## Zn3Al5SiSb3Te4 (space group Pm), wavelength: 258
HSE06 hybrid DFT results
258 nm refractive index calculated with the HSE06 hybrid functional: 3.10
birefringence at 258 nm from the HSE06 band structure: 0.235